Computed values

formula	system	method	remark	thermochemical threshold energy at 0 K [eV]
the gas-phase ion-pair formation e⁻ + InCpCl2 → InCl2⁻ + Cp⁺ + e⁻	-	CCSD(T)//ωB97X-D3(BJ)	not checked against measurements	7.32
gas-phase dissociative electron attachment e⁻ + Se(NH2)(OtBu) → Se(NH2) + OtBu⁻	-	r2SCAN-D4//ωB97X-D3(BJ)	not checked against measurements	0.41
gas-phase dissociative ionization e⁻ + tmeda → (CH3)2NCH2CH2 + NMe2⁺ (rearranged) + 2 e⁻	parent molecule: tetramethylethylenediamine	PBE0-D3(BJ)//ωB97X-D3(BJ)	-	8.99
gas-phase dissociative ionization e⁻ + WO2H(OiPr) → W(O)H(OiPr) + O⁺ + 2 e⁻	-	CCSD(T)//ωB97X-D3(BJ)	not checked against measurements; a large triples correction	20.98